Calculations on a full inhibitor layer of butanethiol (bound by BuSH + NH2* → C4H9S* + NH3) on non-crystalline Si₃N₄ with 4.3 surface NH₂ and 4.3 surface NH per square nanometer (lateral cell area 1.16 nm², 2.6 molecules per square nanometre) with r²SCAN+rVV10 (remark: one patch of a glass that a learned potential made; the slab has a lower form; this layer may not form) yield a diameter of the widest opening once the most weakly held molecule is removed of 5.9 Å, a fraction of the surface covered by the molecules' van der Waals spheres of 0.75, a diameter of the widest opening of 3.0 Å and a mean height of the molecules' top atoms above the surface of 4.0 Å.
Calculations on a full inhibitor layer of 1-octanethiol (bound by OctSH → C8H17S* + ½ H2) on clean (110) surface of tungsten (lateral cell area 1.48 nm², 6.1 molecules per square nanometre) with r²SCAN+rVV10 yield a diameter of the widest opening once the most weakly held molecule is removed of 2.8 Å, a fraction of the surface covered by the molecules' van der Waals spheres of 0.99, a diameter of the widest opening of 0.2 Å and a mean height of the molecules' top atoms above the surface of 13.2 Å.
Calculations on a full inhibitor layer of butyltrihydroxysilane (bound by Si(nBu)(OH)3 + OH* → SiC4H11O3* + H2O) on amorphous Al2O3 with 7.2 OH per nm² (1.11 nm² cell, 3.6 molecules per nm²) with r²SCAN+rVV10 (remark: one patch of a glass that a learned potential made; sensitive to the site; the slab has a lower form) yield a diameter of the widest opening once the most weakly held molecule is removed of 2.9 Å, a fraction of the surface covered by the molecules' van der Waals spheres of 0.94, a diameter of the widest opening of 1.1 Å and a mean height of the molecules' top atoms above the surface of 5.7 Å.
With r²SCAN+rVV10, we obtain for a full inhibitor layer of butanethiol (bound by BuSH → C4H9S* + ½ H2) on bare Cu(110) (1.08 nm² cell, 5.6 molecules per nm²) a diameter of the widest opening once the most weakly held molecule is removed of 0.8 Å, a fraction of the surface covered by the molecules' van der Waals spheres of 0.99, a diameter of the widest opening of 0.5 Å and a mean height of the molecules' top atoms above the surface of 7.2 Å.
With r²SCAN+rVV10, we obtain for a full inhibitor layer of (diethylamino)trimethylsilane (bound by SiMe3(NEt2) → C4H10N* + SiC3H9*) on clean (110) surface of molybdenum (lateral cell area 1.54 nm², 1.3 molecules per square nanometre) a diameter of the widest opening once the most weakly held molecule is removed of 7.2 Å, a fraction of the surface covered by the molecules' van der Waals spheres of 0.82, a diameter of the widest opening of 1.9 Å and a mean height of the molecules' top atoms above the surface of 4.5 Å.
With r²SCAN+rVV10, we obtain for a full inhibitor layer of (dimethylamino)dimethyl(octyl)silane (bound by SiMe2(nOct)(NMe2) + H* → SiC10H23* + C2H7N) on amorphous SiO₂ with 4.1×10¹⁴ OH/cm² (lateral cell area 1.45 nm², 2.8 molecules per square nanometre) (remark: one patch of a glass that a learned potential made; the slab has a lower form) a diameter of the widest opening once the most weakly held molecule is removed of 3.1 Å, a fraction of the surface covered by the molecules' van der Waals spheres of 0.99, a diameter of the widest opening of 0.6 Å and a mean height of the molecules' top atoms above the surface of 10.0 Å.
With r²SCAN+rVV10, we obtain for a full inhibitor layer of butanal (bound by butanal → C4H7O* + ½ H2) on bare Ru(0001) (1.57 nm² cell, 3.8 molecules per nm²) a diameter of the widest opening once the most weakly held molecule is removed of 2.8 Å, a fraction of the surface covered by the molecules' van der Waals spheres of 0.96, a diameter of the widest opening of 0.7 Å and a mean height of the molecules' top atoms above the surface of 4.8 Å.
With r²SCAN+rVV10, we obtain for a full inhibitor layer of pivalic acid (bound by tBuCOOH + OH* → C5H9O2* + H2O) on amorphous HfO₂ with 6.7×10¹⁴ OH/cm² (lateral cell area 1.19 nm², 3.3 molecules per square nanometre) (remark: one patch of a glass that a learned potential made) a diameter of the widest opening once the most weakly held molecule is removed of 4.3 Å, a fraction of the surface covered by the molecules' van der Waals spheres of 0.91, a diameter of the widest opening of 1.8 Å and a mean height of the molecules' top atoms above the surface of 3.8 Å.
With r²SCAN+rVV10, we obtain for a full inhibitor layer of pivalic acid (bound by tBuCOOH → C5H9O2* + ½ H2) on clean TiN(100) surface (lateral cell area 1.78 nm², 3.9 molecules per square nanometre) (remark: its electronic state is in doubt) a diameter of the widest opening once the most weakly held molecule is removed of 2.0 Å, a fraction of the surface covered by the molecules' van der Waals spheres of 0.96, a diameter of the widest opening of 1.2 Å and a mean height of the molecules' top atoms above the surface of 5.8 Å.